crystal; symmetry; theory; result
Ni₄PtAl; C2/m; r2SCAN; "Ni–Ni nearest-neighbor distance 2.48 Å; NN Ni–Al separation 2.51 Å; NN Pt–Al separation 2.54 Å"
Fr₃InAs₂; Ibam; r2SCAN+rVV10; "mean Bader basin volume V_Bader of Fr 45.8 Å3; mean Bader basin volume V_Bader of In 22.7 Å3; mean Bader basin volume V_Bader of As 43.3 Å3"